Simulation summary

TiCoSi [Pnma], (001) surface, 10.4 Å film by PBE → calculated energy gap 0.00 eV
orthorhombic B3As2N [Cmc2_1] by PBEsol → formation enthalpy -0.14 eV atom⁻¹
rhombohedral NiMn [R-3m] by PBEsol (remark: doubtful) → DOS near EF (about ±0.2 eV) 1.649 states/eV per atom, average Fermi velocity 2.811 10⁵ m/s
CaSnSiO5 [C2/c], Fe substituting for Sn, 1 in 4 by PBE → calculated widest band gap in the vicinity of the Fermi level 0.900 eV, calculated highest occupied to lowest unoccupied eigenvalue gap 0.900 eV